crystal, case, functional, remark, result
the reaction RuO(CH2CHCHCH2)* → Ru(CH2CHCHCH2)* + O* on Ru(10-15), -, harmonic transition-state theory on rev-vdW-DF2, this method missed its lab check on barriers; a bond is so stretched that an adsorbate may be little more than its pieces, log10 kf(200 °C) in s⁻¹ 10.0; log10 kf(300 °C) in s⁻¹ 10.5; log10 kf(400 °C) in s⁻¹ 10.8
MoO2I2* → MoO2I* + I* on Mo(110) precovered with 23.2 B/nm², slab cell with a surface area of 1.12 nm², harmonic transition-state theory on optB88-vdW//rev-vdW-DF2, "the same calculation in rev-vdW-DF2 missed its lab check on clean surfaces' barriers; the path may rise further; only an estimate, as no saddle converged; may be too fast, as any rise to the separated fragments isn't counted", log10 kf(200 °C) in s⁻¹ 10.5; log10 kf(300 °C) in s⁻¹ 10.8; log10 kf(400 °C) in s⁻¹ 11.0; log10 of the reaction probability per gas-surface collision at 300 °C 0.0
reaction Rh(acac)(cod)* → Rh(acac)* + cod* on Rh(111) precovered with 3.8 NH per nm², "1.57 nm² cell, acac: acetylacetonate, cod: 1,5-cyclooctadiene", harmonic transition-state theory on optB88-vdW//rev-vdW-DF2, "the same calculation in rev-vdW-DF2 missed its lab check on clean surfaces' barriers; DFT didn't follow the whole path; may be too fast, as any rise to the separated fragments isn't counted", "log10 kf(200 °C) in s⁻¹ -7.2; log10 kf(300 °C) in s⁻¹ -3.4; log10 kf(400 °C) in s⁻¹ -0.7; log10 of the reactive sticking coefficient at 300 °C, neglecting site blocking by the layer -5.9"
the reaction CH2C* → CHC* + H* on Ir(211), -, harmonic transition-state theory on optB88-vdW//rev-vdW-DF2, the same calculation in rev-vdW-DF2 missed its lab check on barriers, "log10 kf(200 °C) in s⁻¹ 9.9; log10 kf(300 °C) in s⁻¹ 10.4; log10 kf(400 °C) in s⁻¹ 10.8; log10(k_rev/s⁻¹) at 300 °C, per site at unit coverages 5.1"